[HSE06 on r²SCAN geometries] low-density a-InGaZnO4 model with ρ = 4.75 g·cm⁻³, O atom (bonded to 2 In and 1 Zn; 3.90 Å from the defect) at an O vacancy (charge 0; the missing O was bonded to 2 In and 1 Ga; nearest metals In at 1.7 Å, Ga at 1.7 Å, In at 1.8 Å, Zn at 3.4 Å and In at 3.8 Å) (remark: such values missed their lab check; a learned potential made the glass; the sign means little, as η is near 1): ¹⁷O NMR quadrupolar coupling parameter C_Q = -3.56 MHz
[r²SCAN] amorphous In-Zn oxide (In:Zn = 5:1), O atom (bonded to 2 In and 1 Zn; 2.72 Å from the defect) at an O vacancy (charge +2; the missing O was bonded to 1 In and 2 Zn; nearest metals In at 2.4 Å, Zn at 2.4 Å, Zn at 2.7 Å, In at 3.6 Å and In at 3.7 Å) (remark: such values missed their lab check; a learned potential made the glass): ¹⁷O NMR quadrupolar coupling parameter C_Q = 4.89 MHz, electric field gradient asymmetry parameter = 0.54